Computed values

Task: estimate the rev-vdW-DF2 result for Nb substituting for Ta (next to 3 Se and 3 Te) in TaWSe₃Te (space group P3m1) (sublattice concentration 1/8) (remark: doubtful: the cells may differ in a second way, such as a distortion that only some of them made, so their differences needn't come from the stated change).
Answer: electronic density of states near the Fermi level (within about 0.4 eV) 0.407 states/eV per atom